Simulation summary

WPdSi in Pnma, +2% biaxial strain in the (001) plane
functional: PBE
DOS within ~0.4 eV of E$_{F}$: 0.505 states/eV per atom
strain energy: 9.261 meV/atom
mean in-plane stress σ$_{∥}$ (positive = tensile): 4.916 GPa

In$_{5}$GaSbBi$_{5}$ in Pmm2
functional: PBE+D3
remark: doubtful: the average over energy may be far from the value at the Fermi level itself, and can even change the other way
DOS within ~0.4 eV of E$_{F}$: 0.357 states/eV per atom

TaVN$_{2}$ in P$\bar{6}$, biaxial ε$_{∥}$ = -2%, (0001) plane
functional: vdW-DF-cx
DOS within ~0.4 eV of E$_{F}$: 0.244 states/eV per atom

MnCoNi$_{2}$ in Pmmm, -0.8% strain applied along the [100] axis
functional: PBEsol
DOS within ~0.4 eV of E$_{F}$: 1.280 states/eV per atom
largest atomic spin magnetic moment: 2.827 μ_B
strain energy: 0.644 meV/atom
uniaxial stress (+ tensile, − compressive): -2.323 GPa

CoFe$_{2}$O$_{4}$ in Fd$\bar{3}$m, biaxial ε$_{∥}$ = +0.5%, (001) plane
functional: PBE
DOS within ~0.4 eV of E$_{F}$: 0.721 states/eV per atom
spin polarization around the Fermi energy: -94.14 %
largest atomic spin magnetic moment: 2.188 μ_B

ZrOs2 in P63/mmc, +2.4% biaxial strain in the (0001) plane, other dimensions held
functional: r2SCAN
DOS within ~0.4 eV of E$_{F}$: 0.923 states/eV per atom
strain energy: 37.04 meV/atom
mean in-plane stress σ$_{∥}$ (positive = tensile): 13.77 GPa

ZrTi$_{2}$MoSi$_{8}$ in C222
functional: PBE
DOS within ~0.4 eV of E$_{F}$: 0.349 states/eV per atom

WMo2ReS8 in Pmm2, +2.4% uniaxial strain along [010], other dimensions held
functional: r2SCAN
DOS within ~0.4 eV of E$_{F}$: 0.224 states/eV per atom

NbSSe in P$\bar{3}$m1, ordered, space group P$\bar{3}$m1, 10% unlike pairs
functional: LDA
remark: doubtful
DOS within ~0.4 eV of E$_{F}$: 0.690 states/eV per atom

AgGaS$_{2}$ in Pmn2$_{1}$
functional: r2SCAN+rVV10
DOS within ~0.4 eV of E$_{F}$: 0.034 states/eV per atom

NbWMo2S8 in Pmm2, +1.5% shear strain between [100] and [001]
functional: r2SCAN+rVV10
DOS within ~0.4 eV of E$_{F}$: 0.269 states/eV per atom

HfTi$_{2}$NbO$_{8}$ in Imm2
functional: WC
DOS within ~0.4 eV of E$_{F}$: 0.457 states/eV per atom
spin polarization around the Fermi energy: 30.05 %
largest atomic spin magnetic moment: 0.279 μ_B

CoPtSi$_{2}$ in Pm
functional: WC
DOS within ~0.4 eV of E$_{F}$: 0.251 states/eV per atom

Ru$_{2}$CoNi$_{2}$Si$_{10}$ in R3m, at 12 GPa
functional: r2SCAN
DOS within ~0.4 eV of E$_{F}$: 0.284 states/eV per atom

RuCoIrTiSi$_{8}$ in Pmm2, using the RuCoIrNiSi$_{8}$ cell parameters
functional: r2SCAN
DOS within ~0.4 eV of E$_{F}$: 0.360 states/eV per atom

Ga6SbBi5 in Cm, -1.5% uniaxial strain along [010]
functional: rev-vdW-DF2
remark: doubtful
DOS within ~0.4 eV of E$_{F}$: 0.103 states/eV per atom